Computed values

Q: What does BLYP give for Mg2La2ZnCdIn2 (space group P-4m2, no. 115) (remark: doubtful: it includes the strain energy of another functional's geometry)?
A: The energy of mixing from MgLaZnIn and MgLaCdIn in the F-43m structure is 0.349 meV/atom.